Calculated properties

## Er6Pd2Si (P-62m), (10-10) surface
r2SCAN+rVV10 results
surface formation energy: 1.13 J/m2

## BaPbTi2O6 (I4mm)
HSEsol results
magnetic moment: 0.00 Bohr magnetons per atom